First-principles data

Formula, Space group, System, Functional, Remark, Result
bixbyite In2O3, "Ia-3, #206", (Ti_In + H_i) complex, HSE06, -, "E_bind ((Ti_In–H_i)^{2+} from Ti_In^{1+} + H_i^{1+}, positive if bound) -0.24 eV"
NpPt, "Cmcm, #63", "(110) face, Pt termination above Np", r2SCAN, -, surface energy γ 1.28 J m-2
Cd2GeSiP4, I-4, "Cd vacancy, site 2c at 0 0.5 0.25, in the growth that favours it most", r2SCAN with HSE06 band edges, further charges may be stable, ΔE_f(q = +4) with the Fermi energy at the VBM 1.88 eV; ΔE_f(q = +3) with the Fermi energy at the VBM 1.92 eV; ΔE_f(q = +2) with the Fermi energy at the VBM 1.95 eV; ΔE_f(q = +1) with the Fermi energy at the VBM 2.54 eV; ΔE_f(q = 0) with the Fermi energy at the VBM 2.81 eV; ΔE_f(q = -1) with the Fermi energy at the VBM 3.13 eV
Dy5Tl3, "P63/mcm, #193", "(10-11) face, Dy termination above DyTl", r2SCAN, -, WF 3.29 eV